DFT results

boron moving along Si(I)–Si(I)–O at the interface between (110) silicon and SiO$_{2}$ (model A, entry 29 with Si–Si distance of 2.38 Å and Si–O–Si angle of 143°) by HSE06 (VASP, on relaxed structures, hybrid on mesh: True) => migration barrier 1.27 eV
Ge moving along the O-Si⁴⁺-O linkage at the boundary of SiO$_{2}$ with (110)-oriented silicon (structure D, around site 9, 127° and 125° Si-O-Si bridges) by HSE06 (VASP, on relaxed structures, mesh: 3, test path: True) => migration barrier 1.09 eV